DFT results

r2SCAN gives In₄GaSb₃Te₃ (Pmm2) a D_calc of 5.489 g cm⁻³, a ⟨dNN⟩ of 2.743 angstrom, a unit-cell parameter a of 4.491 angstrom, a lattice constant b of 13.46 angstrom, a lattice constant c of 6.390 angstrom and a mean separation ⟨d⟩ between gallium and its 4 closest neighbors of 2.671 angstrom.
PBEsol gives Sn₄PbSeTe₄ (Cm) a Voigt–Reuss–Hill shear modulus of 28.23 GPa, a Young's modulus (Voigt–Reuss–Hill average) of 70.21 GPa, an alloy formation enthalpy from the C2/m parent compounds Pb₅SeTe₄ and Sn₅SeTe₄ of 0.859 meV per atom, a Hill-averaged Poisson ratio of 0.244, a vL (polycrystal) of 3.470 km/s and an aggregate shear-wave velocity VS of 2.020 km/s.
HLE16 gives Na₂LiSb (Fm3̄m) a computed band-gap energy of 0.9 eV.
vdW-DF2 gives YCuAl (C2/m) a DOS near EF (about ±0.2 eV) of 0.643 states/eV per atom.